* C6H12PN3S [No. 160]: r2SCAN+rVV10 electron mass (in the ab plane) 1.2 m_e, electron mass (along c) 0.80 m_e
* SnTa2O6 [No. 15]: r²SCAN electron mass (at 6° from the normal to the ab plane) 1.4 m_e, electron mass (along b) 2.3 m_e, electron mass (at 6° from a) 6.3 m_e
* Cs2RbH3 [No. 139]: r2SCAN+rVV10 electron mass (in the ab plane) 0.52 m_e, electron mass (along c) 0.58 m_e
* Ba5PuN4F2 [Amm2]: r²SCAN electron mass (along b) 0.44 m_e, electron mass (along a) 0.51 m_e, electron mass (along c) 0.92 m_e
* CsNaB2Cl8 [No. 147]: r2SCAN+rVV10 electron mass (in the ab plane) 1.6 m_e, electron mass (along c) 1.5 m_e
* K3PuO4(OH)2·2H2O [No. 14]: r²SCAN electron mass (along b) 13 m_e, electron mass (along c) 15 m_e
* La3FeO6 [No. 36]: r2SCAN+U electron mass (along a) 6.7 m_e, electron mass (along b) 9.0 m_e, electron mass (along c) 11 m_e
* NaYSi2O6 [C2/c]: r²SCAN electron mass (at 16° from [10−1]) 0.49 m_e, electron mass (at 24° from [101]) 0.50 m_e, electron mass (along b) 0.51 m_e
* Cs2Y2NpS6 [C2/m]: r2SCAN+rVV10 electron mass (along a) 3.5 m_e, electron mass (along b) 5.0 m_e
* Sn3GeBr8 [No. 166]: r2SCAN+rVV10 electron mass (in the ab plane) 0.33 m_e, electron mass (along c) 2.0 m_e
* FeTiO3 [No. 9]: r2SCAN+U electron mass (at 11° from a) 2.8 m_e, electron mass (at 11° from the normal to the ab plane) 3.1 m_e, electron mass (along b) 3.9 m_e
* Sr2ZnCoO2Se2 [No. 156]: r²SCAN electron mass (in the ab plane) 3.9 m_e